Task: estimate the r²SCAN result for Pt₃Ru₂V₅ [C2/m].
Answer: volume per atom 13.8 Å³/atom